Computed values

Ge6Ir7Mn4 (211) [Im-3m, #229] was studied in DFT (r2SCAN), where its workfunction equals 4.6 eV. The (130) surface of Hf3SiC [Cmcm] was studied in DFT (r2SCAN), where its workfunction equals 4.1 eV. Sc2Zr (100) [C2/m, #12] was studied in DFT (r2SCAN), where its workfunction equals 2.9 eV. Within DFT (r2SCAN), Al2Hf3Pd3 (001) [C2/m, #12] is found to have a workfunction of 4.3 eV.